nickel disilicide (NiSi$_2$) (No. 225), fluorite lattice, pulled along [100], free to deform laterally and in shear | DFT (r2SCAN) (remark: past the first instability in r2SCAN) | min. Si-Si distance at max. stress (neighbors defined at zero strain) 2.4 Å | largest separation of initially neighboring silicon atoms at the highest stress reached 4.37 Å | shortest interatomic distance d(Ni–Si) at the highest stress for pairs that were neighbours before straining 2.77 Å | maximum Ni–Si bond length at peak stress (bonds as defined in the unstrained crystal) 2.77 Å